Simulation summary

ordered Hf<sub>0.5</sub>Zr<sub>0.5</sub>O<sub>2</sub> in Pc, complex formed by W replacing Hf and an O vacancy, polar orthorhombic phase, Hf and Zr in alternate (001) planes, charge +1, spin 1/2, on the O site with 2 Hf and 2 Zr at a mean 2.19 Å, about C1 symmetry, nucleus: Zr with 7 O at 2.02 to 2.27 Å, 3.44 Å from the atom with the most spin; PBEsol on HSE06 geometries (remark: not checked against measurements; the sign means little, as η is near 1); ⁹¹Zr nuclear quadrupole coupling constant (NQCC) -20.1 MHz
monoclinic zirconium(IV) oxide in P2<sub>1</sub>/c, complex formed by Ga replacing Zr and an O vacancy, charge -2, spin 1/2, on the O site with 3 Zr at a mean 2.09 Å, about C1 symmetry, nucleus: Zr with 7 O at 2.04 to 2.27 Å, 3.46 Å from the atom with the most spin; PBEsol on HSE06 geometries (remark: not checked against measurements); ⁹¹Zr nuclear quadrupole coupling constant (NQCC) -25.8 MHz
monoclinic HfO2 in P21/c, Y on Hf's site next to Zr on Hf's site, charge 0, spin 1/2, about C1 symmetry, nucleus: Zr with 7 O at 1.99 to 2.26 Å, part of the defect, 3.72 Å from the atom with the most spin; PBEsol on HSE06 geometries (remark: the sign means little, as η is near 1); ⁹¹Zr nuclear quadrupole coupling constant (NQCC) -28.1 MHz
wurtzite AlN in P63mc, Sc on Al's site next to Zr on Al's site, charge -1, spin 1, about Cs symmetry, nucleus: Zr with 5 N at 2.09 to 2.71 Å, part of the defect and with the most spin; DD-PBE0 on HSE06 geometries (remark: not checked against measurements); ⁹¹Zr nuclear quadrupole coupling constant (NQCC) -29.1 MHz